1. Fd-3m LaRu2(100) on I-4 Cu2ZnSnS4(100): r2SCAN+rVV10 shortest film–substrate distance 2.36 Å, interface dipole potential step ΔV -2.04 eV
2. orthorhombic NiFe₂O₄(011) [spinel (111)] grown on loellingite FeAs₂(010): r2SCAN+rVV10 with HSE06 band edges E_v(film) - E_v(substrate) -0.907 eV, E_c(film) - E_c(substrate) 0.283 eV
3. α-Ti₃SiC₂(101̄2) with a face-centered cubic Pt(100) overlayer, fit 3: r2SCAN+rVV10 interfacial work of separation 4.64 J m-2, shortest film–substrate distance 1.98 Å, contact potential 1.22 eV
4. Nb(110) on HfN(001) (rock salt structure): r2SCAN+rVV10 interfacial work of separation 3.18 J m-2, adhesion work (no more than twice the surface energy of the metal) 3.18 J m-2, contact angle 73.6 °, interfacial spacing d 2.23 Å
5. trigonal TiSe₂(0001) with a NaCl-type TbAs(100) overlayer: r2SCAN+rVV10 interfacial work of separation 0.626 J m-2, shortest film–substrate distance 3.06 Å, contact potential -1.54 eV
6. tetragonal SnO₂(100) grown on cubic KCl(100): r2SCAN+rVV10 with HSE06 band edges E_v(film) - E_v(substrate) -0.281 eV, E_c(film) - E_c(substrate) -4.02 eV
7. body-centered cubic Nb(110)/cubic La₂O₃(110) interface: r2SCAN+rVV10 with HSE06 band edges (remark: this method failed a lab check: a barrier's change between two metals on one substrate) n-type barrier height 0.960 eV, p-type barrier height 3.95 eV
8. cubic BaF₂(111) grown on hexagonal MoSe₂(0001): r2SCAN+rVV10 with HSE06 band edges E_v(film) - E_v(substrate) -3.57 eV, E_c(film) - E_c(substrate) 3.86 eV
9. Zn0.3125Cd0.6875Se/Cd0.4375Mg0.5625Se on InP(001): HSE06 with spin–orbit coupling E_c(second layer) - E_c(first layer) 0.447 eV, E_v(first layer) - E_v(second layer) 0.447 eV, calculated energy gap of the first layer 1.56 eV, calculated energy gap of the second layer 2.45 eV
10. Mo3In on amorphous ZrO2: r2SCAN (remark: a learned potential made the glass; this method failed a lab check: effective work function on HfO₂) Φ_m,eff 4.06 eV
11. hexagonal Ru(101̄0)/cubic GaP(100) interface: r2SCAN+rVV10 with HSE06 band edges (remark: this method failed a lab check: a barrier's change between two metals on one substrate) n-type barrier height 1.53 eV, p-type barrier height 0.684 eV
12. two-layer CoCl₂O₈: r2SCAN+rVV10 (remark: this method failed a lab check: normal stiffness) k_n 45.1 GPa/nm